DFT results

[r2SCAN] hexagonal zinc(II) oxide [P63mc, No. 186], wurtzite structure, in shear on (10-10) along [-12-10], other stresses relaxed: length of the most stretched Zn–O bond at 0% shear strain = 1.973 Å, length of the most stretched Zn–O bond at 1.4% shear strain = 1.973 Å, length of the most stretched Zn–O bond at 3.5% shear strain = 1.974 Å, length of the most stretched Zn–O bond at 7% shear strain = 1.974 Å, length of the most stretched Zn–O bond at 10.5% shear strain = 1.976 Å, length of the most stretched Zn–O bond at 14% shear strain = 1.978 Å